{"formula": "bare anatase-phase TiO₂ (101) substrate", "case": "surface Ti atom (bonded to 5 O, and to F of the adsorbate; 0.9 Å below the adsorbate-free surface's top heavy atom; one of 2 alike) beside reacted hexafluorobutadiene (rearranged), areal coverage of 0.86 per square nanometer", "xc": "r2SCAN on r2SCAN+rVV10 geometries", "remark": "other products may be lower", "Bader charge of Ti (ground state) [e]": 2.27, "Bader charge of Ti (with the core hole, counting its charge) [e]": 2.07}